Computed values

Crystal, System, Method, Remark, "Core-level N 1s binding energy (from the vacuum level of the adsorbate-free surface, calibrated to one measured line) [eV]", Core-level N 1s binding-energy shift (relative to the substrate's own line) [eV]
β-Si3N4(0001) with 6.0 NH2 and 6.0 NH per nm², "surface N atom (bonded to 2 H and Si, and to S of the adsorbate; donating an H bond to N; level with the adsorbate-free surface's top heavy atom) beside adsorbed atomic S, coverage 0.67 per nm²", HSE06 ΔSCF on r2SCAN+rVV10 geometries, "its lab check passed, but had no case like this; at best metastable, as a reacted form is lower", 404.04, 3.60